Calculations on MoSeO4 in P2/m (at 5 GPa) with PET-OMat-S (machine-learned potential) yield a volume of 11.7 Å³ per atom.
With DFT-PBEsol, we obtain for TlGaPAs in P3m1, No. 156 (-2% [0001] uniaxial strain) a volume of 24.6 Å³ per atom.